DFT results

Q: What does DFT-r2SCAN give for Sc4Ga3 (R-3, #148)?
A: The mean Bader charge (Sc) is 1.32 e and the mean Bader charge (Ga) is -1.76 e.

Q: What does DFT-r2SCAN give for SrPd2SnBi (P4/nmm, #129)?
A: The mean Bader charge (Sr) is 1.43 e, the mean Bader charge (Pd) is -0.75 e, the mean Bader charge (Sn) is 0.19 e and the mean Bader charge (Bi) is -0.11 e.

Q: What does DFT-r2SCAN give for BaIn4 (C2/m, #12)?
A: The mean Bader charge (Ba) is 1.20 e and the mean Bader charge (In) is -0.30 e.

Task: estimate the DFT-r2SCAN result for Cr3Fe (Cmmm, #65).
Answer: mean Bader charge (Cr) 0.06 e and mean Bader charge (Fe) -0.18 e